{"compound": "Mg5S3TeSe", "space_group": "Imm2", "method": "CAM-B3LYP", "remark": "doubtful: it includes the strain energy of another functional's geometry", "mixing energy relative to Mg₅S₃Se₂ and Mg₅S₃Te₂ in the Immm structure [meV per atom]": 11.87}